DFT results

Calculations on GaPd<sub>2</sub>La (R-3m, #166) with HSE06 yield an atomic volume of 20.8 Å^3/atom.